DFT results

GGA-PBEsol predicts that the (110) surface of EuHg (space group Pm-3m) (10.7 Å film) (remark: doubtful) has a density of states within about 0.2 eV of the Fermi level of 1.614 states/eV per atom.
LDA predicts that the (010) surface plane of AlF6In2 (space group C2/m) (7.2 Å thick) has a density of states within about 0.2 eV of the Fermi level of 0.061 states/eV per atom.
r²SCAN gives the (010) surface plane of GeMn2Rh3 (space group Cmmm) (19.2 Å thick) a density of states within about 0.2 eV of the Fermi level of 0.391 states/eV per atom, a spin polarisation near the Fermi level of 32.65 % and a largest spin moment on one atom of 4.233 μB.
HSEsol predicts that the (110) surface of Ba3Mg4La (space group P4/mmm) (8.8 Å film) has a density of states within about 0.2 eV of the Fermi level of 1.078 states/eV per atom.
HSE06+D3(BJ) gives a 2D sheet of S6Sn2V (space group R-3) (1-layer slab) a density of states within about 0.2 eV of the Fermi level of 0.249 states/eV per atom.
GGA-PBEsol gives the (10-10) surface plane of IrSnU (space group P-62m) (18.9 Å thick) a density of states within about 0.2 eV of the Fermi level of 1.950 states/eV per atom, a spin polarisation near the Fermi level of 84.39 % and a largest spin moment on one atom of 2.070 μB.
OFR2 predicts that the (001) surface plane of Ga4Rh (space group P-421c) (9.7 Å thick) (remark: doubtful) has a density of states within about 0.2 eV of the Fermi level of 0.276 states/eV per atom.
TASK predicts that CaIr2Ti2 (space group I4/mmm) has a density of states within about 0.2 eV of the Fermi level of 0.738 states/eV per atom.
vdW-DF-cx gives the (001) surface plane of AuTi2 (space group I4/mmm) (11.1 Å thick) a density of states within about 0.2 eV of the Fermi level of 1.581 states/eV per atom.
LDA predicts that the (110) surface plane of Mg2ScZn (space group P4mm) (8.9 Å thick) (remark: doubtful) has a density of states within about 0.2 eV of the Fermi level of 0.848 states/eV per atom.
mBEEF predicts that the (110) surface plane of Mn3Nb2Ti (space group P4/mmm) (6.4 Å thick) (remark: doubtful) has a density of states within about 0.2 eV of the Fermi level of 0.825 states/eV per atom, a spin polarisation near the Fermi level of -33.60 % and a largest spin moment on one atom of 2.912 μB.
HSEsol gives the (001) surface plane of CoGe2Zr3 (space group Pnma) (10.4 Å thick) a density of states within about 0.2 eV of the Fermi level of 0.551 states/eV per atom.
N12 predicts that Sc2Cu2Sn (space group P4/mbm) has a density of states within about 0.2 eV of the Fermi level of 0.550 states/eV per atom.
r²SCAN predicts that the (100) surface plane of BCrW (space group Immm) (4.6 Å thick) has a density of states within about 0.2 eV of the Fermi level of 0.973 states/eV per atom.
r2SCAN+SOC predicts that the (100) surface plane of AlGa2Hf2 (space group Fdd2) (11.6 Å thick) has a density of states within about 0.2 eV of the Fermi level of 0.535 states/eV per atom.
r2SCAN+D3(BJ)-ATM predicts that the (110) surface of Mg3Sc4Rh (space group P4/mmm) (11.5 Å film) (remark: doubtful: the cells may be in different spin or electronic states, so their differences needn't come from the stated change) has a density of states within about 0.2 eV of the Fermi level of 0.795 states/eV per atom and a spin polarisation near the Fermi level of -0.51 %.
LDA gives MnNb2Pd (space group P4/mmm) a density of states within about 0.2 eV of the Fermi level of 0.797 states/eV per atom and a mean Fermi velocity of 3.144 10⁵ m/s.
r²SCAN predicts that a (10-10)-cut slab of C2NZr3 (t_film ≈ 8 Å, surface ∥ parent {211}_cubic, outermost C → B) has a density of states within about 0.2 eV of the Fermi level of 0.510 states/eV per atom.
GGA-PBEsol predicts that YScPt2 (space group Fm-3m) has a density of states within about 0.2 eV of the Fermi level of 0.614 states/eV per atom, a mean Fermi velocity of 6.746 10⁵ m/s, a shear modulus (Hill average) of 25.79 GPa, a Young's modulus (Hill average) of 72.71 GPa, an elastic constant C11 of 181.1 GPa and an elastic constant C12 of 110.8 GPa.
HSE06 gives the (001) surface plane of InTi8 (space group I4/mmm) (7.8 Å thick) a density of states within about 0.2 eV of the Fermi level of 0.716 states/eV per atom.
r2SCAN+SOC predicts that AsFLaRh (space group P4/nmm) (remark: doubtful: the average over energy may be far from the value at the Fermi level itself, and can even change the other way) has a density of states within about 0.2 eV of the Fermi level of 0.426 states/eV per atom.
rVV10 predicts that a 2D sheet of Mo4S10Ta (space group Cm) (1-layer slab) has a density of states within about 0.2 eV of the Fermi level of 0.264 states/eV per atom.
GGA-PBEsol gives the (100) surface of Ti2ZnSn (space group I4/mmm) (6.0 Å film) a density of states within about 0.2 eV of the Fermi level of 1.047 states/eV per atom.
GGA-PBEsol predicts that the (11-20) surface of Ti2Cr2CN3 (space group R-3m) (5.9 Å film) (remark: doubtful) has a density of states within about 0.2 eV of the Fermi level of 0.555 states/eV per atom, a largest spin moment on one atom of 0.827 μB and a spin polarisation near the Fermi level of -8.13 %.